First-principles data

formula; symmetry; case; method; remark; result
an extra Y atom in amorphous LaAlO3; -; Fermi level at mid-gap; DFT (r2SCAN); "not checked against measurements; a learned potential made the glass"; equilibrium charge state 3 e
excess Rh atom in non-crystalline Ga2O3; -; Fermi level at mid-gap; HSE06 on r²SCAN geometries; "not checked against measurements; a learned potential made the glass"; equilibrium charge state 2 e
C; Fd-3m; interstitial C at the 90° Shockley partial, Burgers vector 1/6⟨112⟩, line along ⟨110⟩, glide plane (111), core structure: glide set, with the double-period reconstruction, one defect per 10.1 Å of line; HSE06 on r²SCAN geometries; not checked against measurements; "thermodynamically stable defect charge state at the core, midgap Fermi level 0.00 e; ground-state charge of the defect in bulk material away from the dislocation, EF at the middle of the band gap 0.00 e; core-site defect level (+1/0) above bulk Ev 1.37 eV; core-site defect level (0/-1) above bulk Ev 3.31 eV; core-site defect level (-1/-2) above bulk Ev 4.53 eV; ε(+1/0) − E_VBM in the bulk 1.13 eV"
excess Rh atom in non-crystalline As2Se3; -; Fermi level at mid-gap; DFT (r2SCAN); "this method missed its lab check; a learned potential made the glass; no lower charge was tried; the guest binds to a flaw of the glass in some cells"; equilibrium charge state -1 e
GaAs; F-43m; substitutional B on the Ga site at the As-core 90° Shockley partial, Burgers vector 1/6⟨112⟩, line along ⟨110⟩, glide plane (111), core structure: glide set, with the double-period reconstruction, one defect per 16.0 Å of line; HSE06 on r²SCAN geometries; not checked against measurements; "thermodynamically stable defect charge state at the core, midgap Fermi level 0.00 e; ground-state charge of the defect in bulk material away from the dislocation, EF at the middle of the band gap 0.00 e; core-site defect level (0/-3) above bulk Ev 0.94 eV"
one Be interstitial in porous carbon-doped oxide (SiCOH) with a methyl-to-Si ratio of 2/3; -; Fermi level at mid-gap; r²SCAN+rVV10 on r²SCAN geometries; "not checked against measurements; the glass is a bond-switching model; no lower charge was tried"; equilibrium charge state 0.00 e
SiC; P6_3mc; C-site P impurity at the basal 90° Shockley partial dislocation with Si core, 4H polytype, Burgers vector 1/3⟨1-100⟩, line along ⟨11-20⟩, glide plane (0001), core structure: glide set, with the single-period reconstruction, one defect per 12.3 Å of line; HSE06 on r²SCAN geometries; not checked against measurements; "thermodynamically stable defect charge state at the core, midgap Fermi level 1 e; ground-state charge of the defect in bulk material away from the dislocation, EF at the middle of the band gap 1 e"
excess Fe atom in non-crystalline InGaZnO4; -; Fermi level at mid-gap; r²SCAN+rVV10 on r²SCAN geometries; "not checked against measurements; a learned potential made the glass"; equilibrium charge state 3 e
excess Co atom in non-crystalline MgAl2O4; -; Fermi level at mid-gap; PBEsol on r²SCAN geometries; "not checked against measurements; a learned potential made the glass"; equilibrium charge state 1 e
Si; Fd-3m; Cd on Si's site at the 30° Shockley partial, Burgers vector 1/6⟨112⟩, line along ⟨110⟩, glide plane (111), core structure: glide set, with its core atoms paired along the line, one defect per 15.4 Å of line; HSE06 on r²SCAN geometries; not checked against measurements; "thermodynamically stable defect charge state at the core, midgap Fermi level 0.00 e; ground-state charge of the defect in bulk material away from the dislocation, EF at the middle of the band gap -1 e; core-site defect level (0/-1) above bulk Ev 0.79 eV; ε(+1/0) − E_VBM in the bulk 0.20 eV; ε(0/-1) − E_VBM in the bulk 0.47 eV; ε(-1/-2) − E_VBM in the bulk 0.83 eV"
GaN; P63mc; S on N's site at the perfect basal screw dislocation, Burgers vector 1/3⟨11-20⟩, line along ⟨11-20⟩, core structure: shuffle set, in the middle of a six-membered ring, one defect per 12.7 Å of line; HSE06 on r²SCAN geometries; not checked against measurements; "thermodynamically stable defect charge state at the core, midgap Fermi level 1 e; ground-state charge of the defect in bulk material away from the dislocation, EF at the middle of the band gap 1 e"
an extra Ru atom in amorphous WO3; -; Fermi level at mid-gap; HSE06 on r²SCAN geometries; "not checked against measurements; a learned potential made the glass"; equilibrium charge state 3 e
excess Ti atom in non-crystalline La2O3; -; Fermi level at mid-gap; DD-PBE0 on r²SCAN geometries; "not checked against measurements; a learned potential made the glass; this method may prefer other sites"; equilibrium charge state 4 e
one Ir interstitial in organosilicate glass (SiCOH) with one CH3 per Si; -; Fermi level at mid-gap; DD-PBE0 on r²SCAN geometries; "not checked against measurements; the glass is a bond-switching model"; equilibrium charge state 0.00 e
interstitial Rh atom in phosphosilicate glass with P/Si ratio 1/8; -; Fermi level at mid-gap; DD-PBE0 on r²SCAN geometries; "not checked against measurements; the glass is a bond-switching model"; equilibrium charge state 1 e
single interstitial Ni atom in a-SiBCN:H with 8% H; -; Fermi level at mid-gap; PBEsol on r²SCAN geometries; "not checked against measurements; the glass is a bond-switching model; the guest binds to a flaw of the glass in some cells"; equilibrium charge state 0.00 e
excess Ag atom in non-crystalline Zn2SiO4; -; Fermi level at mid-gap; DFT (r2SCAN); "not checked against measurements; a learned potential made the glass"; equilibrium charge state 1 e
interstitial Zn in a-Si:H with 10 at.% H; -; Fermi level at mid-gap; HSE06 on r²SCAN geometries; "not checked against measurements; a learned potential made the glass; no lower charge was tried"; equilibrium charge state 0.00 e
an extra Ni atom in amorphous SnO2; -; Fermi level at mid-gap; PBEsol on r²SCAN geometries; "not checked against measurements; a learned potential made the glass"; equilibrium charge state 3 e
one Pb interstitial in carbon-doped oxide (SiCOH) with one in four bridges being CH2; -; Fermi level at mid-gap; PBEsol on r²SCAN geometries; "not checked against measurements; the glass is a bond-switching model; no lower charge was tried"; equilibrium charge state 0.00 e
interstitial Zr in a-SiN:H with 20 at.% H; -; Fermi level at mid-gap; PBEsol on r²SCAN geometries; "not checked against measurements; the glass is a bond-switching model; no lower charge was tried; the guest binds to a flaw of the glass in some cells"; equilibrium charge state 0.00 e
extra silver atom in amorphous hydrogenated silicon carbide (a-SiC:H) with H content of 42%; -; Fermi level at mid-gap; HSE06 on r²SCAN geometries; "not checked against measurements; the glass is a bond-switching model; no lower charge was tried"; equilibrium charge state 0.00 e
excess Ni atom in non-crystalline TiSi2O6; -; Fermi level at mid-gap; DD-PBE0 on r²SCAN geometries; "not checked against measurements; a learned potential made the glass"; equilibrium charge state 2 e
an extra Rh atom in hydrogenated amorphous silicon carbonitride (SiCN:H) with 21% H; -; Fermi level at mid-gap; PBEsol on r²SCAN geometries; "not checked against measurements; the glass is a bond-switching model; no lower charge was tried; the guest binds to a flaw of the glass in some cells"; equilibrium charge state -1 e
an extra Y atom in amorphous La2O3; -; Fermi level at mid-gap; PBEsol on r²SCAN geometries; "not checked against measurements; a learned potential made the glass"; equilibrium charge state 3 e
excess Ni atom in non-crystalline ZrO2; -; Fermi level at mid-gap; DD-PBE0 on r²SCAN geometries; "not checked against measurements; a learned potential made the glass"; equilibrium charge state 2 e
interstitial Co atom in phosphosilicate glass with P/Si ratio 1/8; -; Fermi level at mid-gap; PBEsol on r²SCAN geometries; "not checked against measurements; the glass is a bond-switching model"; equilibrium charge state 1 e
Ge; Fd-3m; Li interstitial at the Lomer dislocation, Burgers vector 1/2⟨110⟩, line along ⟨110⟩, glide plane (001), core structure: 5/7 ring, one defect per 16.1 Å of line; HSE06 on r²SCAN geometries; "not checked against measurements; an electronic state is unsure; the crystal between the cell's cores is strongly sheared"; "most stable charge state at the dislocation core with the Fermi level 12% of the way up the gap 1 e; thermodynamically stable defect charge state in bulk, EF at 12% of the band gap above the VBM 1 e"
an extra W atom in hydrogenated amorphous silicon carbonitride (SiCN:H) with 21% H; -; Fermi level at mid-gap; HSE06 on r²SCAN geometries; "not checked against measurements; the glass is a bond-switching model; no lower charge was tried; the guest binds to a flaw of the glass in some cells"; equilibrium charge state 0.00 e
excess Co atom in non-crystalline Y2Si2O7; -; Fermi level at mid-gap; PBEsol on r²SCAN geometries; "not checked against measurements; a learned potential made the glass"; equilibrium charge state 2 e